We ran GGA-PBE on Os1 Si2 Tb1 (Cmcm) (nonmagnetic calculation) and found that its formation energy is -0.68 eV per atom. When Cu1 Ir3 S7 Si1 (P63) is calculated with r²SCAN, the formation energy is -0.31 eV per atom. We ran r²SCAN on Cu2 O4 W1 (Fmm2) and found that its formation energy is -1.49 eV per atom. We ran r2SCAN+U+rVV10 on Be2 Mn1 O3 (Pbca) and found that its formation energy is -2.58 eV per atom. We ran r2SCAN+rVV10 on MnNiGe (P4/nmm) and found that its formation energy is -0.31 eV per atom. When Al1 B2 K2 Na1 O6 (P-3m1) is calculated with r²SCAN, the formation energy is -2.50 eV per atom. When Os1 Re3 Zr2 (P63/mmc) is calculated with GGA-PBE, the formation energy is -0.39 eV per atom. When N3 Sr1 W1 (P1) is calculated with r²SCAN, the formation energy is -0.82 eV per atom. When white tin (Sn) (nonmagnetic calculation) is calculated with r²SCAN, the formation energy is 0.13 eV per atom. Experimentally, Sn (grey tin, Fd-3m) has a formation enthalpy of -2.09 kJ/mol (298 K, relative to white tin). We ran rev-vdW-DF2 on B1 F2 Li1 O1 (C2221) and found that its formation energy is -2.85 eV per atom. When Br8 Cd3 La2 O2 (P-3m1) is calculated with r2SCAN+D4, the formation energy is -1.92 eV per atom. When I6 Mg2 Zr1 (P21/m) is calculated with r2SCAN+rVV10, the formation energy is -1.15 eV per atom. When Cs1 Cu2 I3 (Cmcm) is calculated with GGA-PBE, the formation energy is -0.63 eV per atom. When Br2 O1 V2 (P-3m1) is calculated with r2SCAN+rVV10, the formation energy is -1.52 eV per atom. When Fe3 Li4 O7 (C2/m) is calculated with r2SCAN+U, the formation energy is -1.87 eV per atom. When Li1 Mn4 O5 (P2) is calculated with r2SCAN+U, the formation energy is -1.94 eV per atom.